First-principles data

compound; space group; system; method; remark; result
monoclinic GeSi2O6; C2, No. 5; +1.5% axial strain in the [001] direction; rigid-ion Morse (force field); -; "E_strained − E_unstrained 0.714 meV per atom; uniaxial stress (tension positive) 1.104 GPa"
rhombohedral ordered In0.5Al1.5O3; R3, No. 146; biaxial ε∥ = +1.5%, (10-10) plane; DFT (PBE); -; "E_strained − E_unstrained 4.700 meV per atom; mean biaxial stress (tension positive) 5.378 GPa"
BaPbSn2O6; I-42m; +3% biaxial strain in the (001) plane; SevenNet-0 (machine-learned potential); -; "E_strained − E_unstrained 19.49 meV per atom; mean biaxial stress (tension positive) 6.910 GPa"
Ga2AlP2N; P3m1; -1% biaxial strain in the (11-20) plane; DFT (PBEsol); -; "E_strained − E_unstrained 2.151 meV per atom; mean biaxial stress (tension positive) -2.021 GPa"
trigonal Mg3SbBi; P3m1, No. 156; biaxial ε∥ = +0.8%, (0001) plane; DFT (PBEsol); -; "E_strained − E_unstrained 0.977 meV per atom; mean biaxial stress (tension positive) 0.717 GPa"
rhombohedral In2AlGaO6; R3, No. 146; biaxial ε∥ = -3%, (0001) plane; PET-MAD-S 1.6 (machine-learned potential); -; "E_strained − E_unstrained 28.70 meV per atom; mean biaxial stress (tension positive) -14.98 GPa"
YGaN2; P3m1; -2.4% biaxial strain in the (0001) plane; DFT (PBEsol); -; "E_strained − E_unstrained 8.818 meV per atom; mean biaxial stress (tension positive) -4.195 GPa"
ZrTi3O8; Cm; +1.6% biaxial strain in the (100) plane; DFT-LDA; -; "E_strained − E_unstrained 5.277 meV per atom; mean biaxial stress (tension positive) 4.240 GPa"
rhombohedral ordered W0.5Mo0.5S2; R3m, No. 160; +0.75% axial strain in the [1-100] direction; PBE+D3(BJ); -; "E_strained − E_unstrained 0.635 meV per atom; uniaxial stress (tension positive) 1.670 GPa"
orthorhombic SrPbZr2O6; Pmm2, No. 25; -3.6% axial strain in the [010] direction; DFT (PBE); -; "E_strained − E_unstrained 10.82 meV per atom; uniaxial stress (tension positive) -5.873 GPa"
trigonal selenium; -; biaxial ε∥ = -1.2%, (10-10) plane; PET-OMat-S+D3(BJ) (machine-learned potential); -; "E_strained − E_unstrained 1.036 meV per atom; mean biaxial stress (tension positive) -0.550 GPa"
hexagonal-diamond germanium; -; (0001)-plane biaxial strain: +3.6%, cell clamped out of plane; Tersoff (force field); -; "E_strained − E_unstrained 32.84 meV per atom; mean biaxial stress (tension positive) 5.952 GPa"
tetragonal Sr2ZrSnO6; I4/m, No. 87; -0.8% axial strain in the [001] direction; DFT-LDA; -; "E_strained − E_unstrained 0.783 meV per atom; uniaxial stress (tension positive) -2.435 GPa"
hexagonal La2O3; P-3m1; +2% uniaxial strain along [0001]; DFT (PBE); -; "E_strained − E_unstrained 1.734 meV per atom; uniaxial stress (tension positive) 1.837 GPa"
trigonal Ge5Si7; P3m1, No. 156; +1% axial strain in the [1-100] direction; Tersoff (force field); -; "E_strained − E_unstrained 0.941 meV per atom; uniaxial stress (tension positive) 1.435 GPa"
trigonal RuCoNiSi6; P3m1, No. 156; +1% axial strain in the [1-100] direction; SevenNet-l3i5 (machine-learned potential); -; "E_strained − E_unstrained 0.157 meV per atom; uniaxial stress (tension positive) 0.358 GPa"
trigonal TiNbW2Co8; P3m1, No. 156; (11-20)-plane biaxial strain: +2.25%, cell clamped out of plane; PET-OMat-S (machine-learned potential); -; "E_strained − E_unstrained 17.20 meV per atom; mean biaxial stress (tension positive) 9.485 GPa"
trigonal ordered MgS0.5Se0.5; P3m1, No. 156; +2% axial strain in the [0001] direction; SevenNet-l3i5+D3(BJ) (machine-learned potential); -; "E_strained − E_unstrained 1.709 meV per atom; uniaxial stress (tension positive) 1.178 GPa"
rhombohedral LiBiO3 (lithium bismuthate); R-3c, No. 167; (0001)-plane biaxial strain: -3%, cell clamped out of plane; SevenNet-l3i5 (machine-learned potential); -; "E_strained − E_unstrained 18.26 meV per atom; mean biaxial stress (tension positive) -8.350 GPa"
Fe2PtNi; Pmmm; +1.6% biaxial strain in the (010) plane, other dimensions held; MACE-MPA-0 (machine-learned potential); -; "E_strained − E_unstrained 7.984 meV per atom; mean biaxial stress (tension positive) 6.042 GPa"
trigonal Sn5SiGe6; P3m1, No. 156; biaxial ε∥ = -3%, (11-20) plane; GFN1-xTB (tight binding); -; "E_strained − E_unstrained 13.46 meV per atom; mean biaxial stress (tension positive) -2.726 GPa"
monoclinic Y2Sc3N5; C2/m, No. 12; +3% axial strain in the [100] direction; DFT (PBEsol); -; "E_strained − E_unstrained 11.36 meV per atom; uniaxial stress (tension positive) 10.06 GPa"
trigonal RbAu3PI; P3m1, No. 156; shear strain of +4.5% between the [11-20] and [0001] directions; MACE-MPA-0 (machine-learned potential); -; "E_strained − E_unstrained 0.591 meV per atom; stress in shear 0.118 GPa"
ε-Ag3Sn; -; biaxial ε∥ = +0.8%, (010) plane; CHGNet 0.3.0 (machine-learned potential); -; "E_strained − E_unstrained 0.477 meV per atom; mean biaxial stress (tension positive) 0.477 GPa"
tetragonal Tl2TaNbO6; P4/mmm, No. 123; uniaxially strained by +3% along [110], zero transverse strain; r2SCAN meta-GGA; doubtful: it includes the strain energy of another functional's geometry; E_strained − E_unstrained 1.008 meV per atom
δ′-NbN; P63/mmc; -1% uniaxial strain along [0001]; PET-OMAD-S (machine-learned potential); -; "E_strained − E_unstrained 1.478 meV per atom; uniaxial stress (tension positive) -4.357 GPa"
rhombohedral IrCo; R-3m, No. 166; biaxial ε∥ = -0.8%, (11-20) plane; SevenNet-l3i5 (machine-learned potential); -; "E_strained − E_unstrained 2.899 meV per atom; mean biaxial stress (tension positive) -4.602 GPa"
cesium silver indium chloride double perovskite; -; biaxial ε∥ = +4.5%, (001) plane; PET-OMAD-S (machine-learned potential); -; "E_strained − E_unstrained 13.13 meV per atom; mean biaxial stress (tension positive) 1.361 GPa"
fluorite-type Al2Cu; Fm-3m, No. 225; biaxial ε∥ = -1.5%, (001) plane; PET-OMat-S (machine-learned potential); -; "E_strained − E_unstrained 3.407 meV per atom; mean biaxial stress (tension positive) -2.283 GPa"
trigonal ordered Hg0.5Zn0.5S; P3m1, No. 156; shear strain of +2.25% between the [1-100] and [11-20] directions; Stillinger-Weber (force field); -; "E_strained − E_unstrained 1.107 meV per atom; stress in shear 0.710 GPa"
Mn2Ni4InGa; R-3m; -3.6% uniaxial strain along [1-100]; PET-OMat-S (machine-learned potential); -; "E_strained − E_unstrained 3.507 meV per atom; uniaxial stress (tension positive) -3.421 GPa"
LN-type zinc metatitanate; -; +1% axial strain in the [1-100] direction; PET-OMAD-S (machine-learned potential); -; "E_strained − E_unstrained 0.629 meV per atom; uniaxial stress (tension positive) 1.978 GPa"